Simulation summary

Calculations on the gas-phase DEA reaction GeH2Cl + e⁻ → GeH2⁻ + Cl with PBE0-D3(BJ)//ωB97X-D3(BJ) (remark: not checked against measurements) yield a thermochemical threshold at 0 K of 1.98 eV.

With r2SCAN, we obtain for rock salt-type ZnO:Mg (16.7% of cations) (zero stress, one Zn40Mg8O48 special quasirandom structure (SQS)) (remark: not checked against measurements) a unit-cell dimension a of 4.257 Å.

Calculations on an O atom (neighbours Ga at 1.86 Å (which has 4 O), Zn at 1.91 Å (4 O), Zn at 2.10 Å (5 O), Ga at 2.29 Å (5 O); 2.37 Å from the defect) at an O vacancy (charge +2; the missing O was bonded to 2 In, 1 Ga and 1 Zn; nearest metals Ga at 2.2 Å, Zn at 2.4 Å, In at 2.4 Å, In at 3.0 Å and Zn at 3.4 Å) in amorphous InGaZnO4 with r²SCAN ΔSCF (remark: not checked against measurements; a learned potential made the glass; without the cell's charged background, about 0.2 eV higher per unit of positive charge) yield an oxygen 1s core-level binding energy minus its mean value in the film without defects of 0.27 eV.

With CCSD(T)//ωB97X-D3(BJ), we obtain for the gas-phase dissociative ionization e⁻ + ZnEt(SH) → Zn(SH) + C2H5⁺ + 2 e⁻ (remark: not checked against measurements) a thermochemical threshold at 0 K of 11.10 eV.